Calculated properties

tetragonal WMoGeSi3 (P4/mmm, No. 123) / r2SCAN / a-axis length 3.235 angstrom / unit cell dimension c 15.82 angstrom / calculated density 8.760 g/cc / average distance from each atom to its closest neighbor 2.596 angstrom
orthorhombic MoP (Cmcm, No. 63) / r2SCAN / a-axis length 3.145 angstrom / lattice constant b 8.499 angstrom / unit cell dimension c 4.188 angstrom / calculated density 7.531 g/cc / average distance from each atom to its closest neighbor 2.394 angstrom; vs experiment: MoP (P-6m2): density 7.2 g/cm³ (X-ray)
rhombohedral GaAlB3N5 (R3m, No. 160), +1.5% biaxial strain in the (0001) plane / r2SCAN / a-axis length 2.849 angstrom / unit cell dimension c 34.39 angstrom / calculated density 4.105 g/cc / average distance from each atom to its closest neighbor 1.627 angstrom / shortest Al–neighbor distance in the first coordination shell 1.800 angstrom / d_max from Al to its first coordination shell 1.874 angstrom
orthorhombic ScGaAlN3 (Imm2, No. 44), -1% biaxial strain in the (001) plane / r2SCAN / a-axis length 2.974 angstrom / lattice constant b 4.308 angstrom / unit cell dimension c 9.024 angstrom / calculated density 5.276 g/cc / average distance from each atom to its closest neighbor 2.059 angstrom / shortest N–neighbor distance in the first coordination shell 2.020 angstrom